DFT results

ordered In$_{0.5}$Al$_{0.5}$Sb$_{0.25}$As$_{0.75}$ (P$\bar{4}$m2) by DFT-PBEsol (remark: without LO-TO splitting) -> top optical phonon 345 cm⁻¹
AlZn3 (R-3m) by DFT (r2SCAN) (remark: without LO-TO splitting) -> top optical phonon 263 cm⁻¹